Computed values

## LiZr2ON2 (I4/mmm), spin-orbit: if heavy
DFT-r2SCAN results
resistivity at 300 K of a square wire 8 nm wide in r2SCAN, with any correction for spin-orbit coupling: 33.3 μΩ cm

## Al1 Be1 Rh1 Se4 (110) (Imma, orthorhombic)
DFT-r2SCAN results
ionization potential: 5.58 eV

## B1 C2 Ta3 (P-3m1, trigonal), spin-orbit: if heavy
Ziman's formula (on r2SCAN's electron-phonon coupling, with PBEsol's spin-orbit correction) results
rise of the phonon-limited resistivity with temperature at 300 K in r2SCAN, with any correction for spin-orbit coupling: 0.408 % per K

## Ag2 Sn2 Te3 (120) (P2_1/c, monoclinic)
r2SCAN+rVV10 results
remark: perhaps lowered by a distortion
surface energy: 0.35 J/m²

## Al1 Be2 F7 (110) (C2, monoclinic)
DFT-r2SCAN results
surface energy: 0.89 J/m²

## Au5 Sn6 (C2/m, monoclinic)
r2SCAN, with independent particles results
film's extinction coefficient k at 248 nm: 2.00
film's refractive index n at 248 nm: 0.84

## Hg1 S3 Sr2 (I4/mmm, tetragonal)
r2SCAN+rVV10 results
bulk modulus: 57 GPa

## ZrBe2 (P6/mmm), compare: mixture
LDA against the same mixture relaxed again results
energy in LDA above the mixture of its competing phases: 57 meV per atom